First-principles data

r2SCAN run on amorphous InGaZnO4 with a low mass density of 5.53 g cm⁻³, O atom (bonded to 1 In, 2 Ga and 1 Zn; 3.91 Å from the defect) at an O vacancy (charge 0; the missing O was bonded to 2 In and 1 Zn; nearest metals In at 1.6 Å, In at 1.9 Å, Zn at 3.4 Å, Zn at 3.4 Å and Zn at 3.5 Å) (remark: such values missed their lab check; a learned potential made the glass) finished: NQCC C_Q for ¹⁷O = 3.63 MHz, ηQ = 0.28
LAK on r2SCAN geometries run on amorphous In-Ga-Zn oxide (In:Ga:Zn = 10:1:1), O atom (bonded to 3 In; 2.89 Å from the defect) at interstitial H (charge +1; as a hydroxyl; nearest metals In at 2.5 Å, In at 2.6 Å, Zn at 2.8 Å, In at 3.1 Å and Ga at 3.3 Å) (remark: such values missed their lab check; a learned potential made the glass) finished: NQCC C_Q for ¹⁷O = 4.04 MHz